Simulation summary

## gas-phase oxidative addition IrCp + CH3CH2I → Ir(C2H5)CpI
ωB97X-D3(BJ) results
Hirshfeld charge q_Ir in reactant 1: 0.05 e
length of the carbon–iodine bond that reacts in the second reactant: 2.13 Å
Mayer bond order of the reacting C-I bond in the second reactant: 1.03
net atomic charge of the reacting C in reactant 2 by Hirshfeld partitioning: -0.08 e

## bimolecular oxidative-addition reaction between IrCl(CO)2(g) and CH3OH(g) producing IrH(CH3O)Cl(CO)2(g)
ωB97X-D3(BJ) results
Hirshfeld charge q_Ir in reactant 1: 0.11 e
length of the oxygen–hydrogen bond that reacts in the second reactant: 0.96 Å
Mayer bond order of the reacting O-H bond in the second reactant: 0.98
q_Hirshfeld(O) in reactant 2: -0.26 e

## gas-phase oxidative insertion of Ir(Me-amd)(CO) into HI to form IrH(Me-amd)I(CO), Me-amd: N,N'-dimethylacetamidinate
ωB97X-D3(BJ) results
Hirshfeld charge q_Ir in reactant 1: 0.06 e
length of the iodine–hydrogen bond that reacts in the second reactant: 1.61 Å
Mayer bond order of the reacting I-H bond in the second reactant: 0.99
q_Hirshfeld(I) in reactant 2: -0.06 e